Computed values

Compound & Space group & Case & Theory & Magnetic moment [Bohr magnetons per atom] \\
\hline
monoclinic CrSeBr (chromium selenide bromide) & C2/m, #12 & 120° spin-spiral state & rVV10 & 0.00 \\